Within r²SCANh, a cobalt dopant on a titanium site (CoTi) in K2NiF4-type TiSr2O4 (sublattice concentration 1/5) is found to have a total magnetization of the cell of 1 μB. A neutral arsenic vacancy (VAs) (site 4 of 8) in ordered In0.875Al0.125As [R3m] (48-site supercell) was studied in HSE06 hybrid DFT (remark: doubtful), where its total magnetization of the cell equals 1 μB. Within r2SCAN meta-GGA, Pt3Na3K3SbTe5 [Cm] (dopant pair: middle) is found to have a total magnetization of the cell of 2 μB, a maximum local spin moment of 0.253 μB and a pair interaction energy (negative = attractive) of 0.018 eV. Pt substituting for Y in YVO4 [I41/amd] (1 in 6) was studied in r2SCAN meta-GGA, where its total magnetization of the cell equals 1 μB and its maximum local spin moment equals 0.480 μB. Sn substituting for Sb in Ga2Al2P3Sb [Amm2] (1 in 4) was studied in r2SCAN meta-GGA (remark: doubtful), where its total magnetization of the cell equals 0.257 μB and its maximum local spin moment equals 0.045 μB. Cu substituting for Cd in CdGe2O5 [P-1] (1 in 4) was studied in r²SCAN+rVV10, where its total magnetization of the cell equals 1 μB and its maximum local spin moment equals 0.705 μB. Co substituting for Bi in Bi2Se3O10 [C2/c] (1 in 4) was studied in DFT (PBEsol), where its total magnetization of the cell equals 4 μB and its maximum local spin moment equals 2.752 μB. An antimony dopant on a tellurium site (SbTe) in AlAgMg2Te4 [I-42m] (sublattice concentration 1/20) was studied in AM05, where its total magnetization of the cell equals 0.999 μB and its maximum local spin moment equals 0.203 μB.